Calculated properties

compound & symmetry & functional & remark & energy of mixing from Pt2SSe3 and Pt2STe3 in the P3m1 structure [meV/atom] \\
\hline
Pt2STe2Se & P3m1 & r2SCAN+rVV10 & doubtful: it includes the strain energy of another functional's geometry & -2.562 \\
Pt2STeSe2 & P3m1 & DFT (LDA) & doubtful: it includes the strain energy of another functional's geometry & 25.97 \\